DFT results

* NaLiWO4 (Cmcm): DFT (r2SCAN) (remark: without LO-TO splitting) highest phonon wavenumber at q = 0 (without LO–TO splitting) 946 1/cm